Simulation summary

crystal & symmetry & case & functional & result \\
\hline
MoVP & P-62m, no. 189 & - & PBEsol+SOC & density of states within about 0.2 eV of the Fermi energy 0.795 states/eV per atom \\
Ni$_{2}$In$_{3}$ & P-3m1, no. 164 & - & vdW-DF2 & density of states within about 0.2 eV of the Fermi energy 0.412 states/eV per atom; directionally averaged bare plasma frequency 4.646 eV; bare in-plane plasma frequency ω$_{p}$,ab 4.973 eV; Drude plasma energy ħω_p along the c axis 3.909 eV; orientation-averaged ρλ product 15.37 10⁻¹⁶ Ω m²; basal-plane ρλ 13.72 10⁻¹⁶ Ω m² \\
CaPdZn$_{6}$ & P4/mmm, no. 123 & - & HSE06 & density of states within about 0.2 eV of the Fermi energy 0.374 states/eV per atom; Voigt–Reuss–Hill shear modulus 6.86 GPa; isotropic Young's modulus in the Voigt–Reuss–Hill (VRH) scheme 19.81 GPa; c$_{11}$ 63.99 GPa; c$_{12}$ 54.71 GPa; c$_{13}$ 58.10 GPa \\
Zr$_{2}$N$_{2}$Te & P6$_{3}$/mmc, no. 194 & under 10 GPa pressure & revTPSS & density of states within about 0.2 eV of the Fermi energy 0.090 states/eV per atom \\